{"compound": "(101)-oriented chalcopyrite cadmium germanium phosphide surface", "system": "outermost layer a half-occupied layer of P, subsurface Cd", "method": "r²SCAN", "avg. surface energy γs [J m-2]": 0.81, "offset of the empty surface band minimum below the bulk CBM [eV]": 0.75, "mean surface stress (fxx + fyy)/2 (tension positive) [N/m]": 2.4}
{"compound": "(010)-oriented BaTi8O16 surface", "space_group": "P-1", "system": "outermost layer Ba, subsurface 2 O and, on the other side, outermost layer 2 O, subsurface 2 Ti", "method": "r2SCAN+U", "avg. surface energy γs [J m-2]": 0.87, "mean surface stress (fxx + fyy)/2 (tension positive) [N/m]": 0.4}
{"compound": "HfB12", "space_group": "Fm-3m", "system": "(110) surface, ending in HfB2 over 5 B and, on the other side, ending in 5 B over 5 B", "method": "r²SCAN", "avg. surface energy γs [J m-2]": 2.80, "mean surface stress (fxx + fyy)/2 (tension positive) [N/m]": 1.6}
{"compound": "(100)-oriented Hf2ZrAl surface", "space_group": "P4/mmm", "system": "outermost layer HfZr, subsurface HfAl and, on the other side, outermost layer HfAl, subsurface HfZr", "method": "r²SCAN", "avg. surface energy γs [J m-2]": 1.93, "mean surface stress (fxx + fyy)/2 (tension positive) [N/m]": 2.2}